PBEsol gives the band of the bend of OH bonded to Si (the highest in wavenumber of 4 such; one mode per cell) at the reacting site after the step O-H* + Si(nPr)(OMe)3 → O-Si(nPr)(OMe)2* + MeOH on α-cristobalite SiO2(101) with 4.9 single silanols per nm² (1.6 nm² cell) (remark: not checked against measurements; the product may have lower forms) an integrated IR absorption intensity per cell, polarised along the surface normal of 16 km/mol.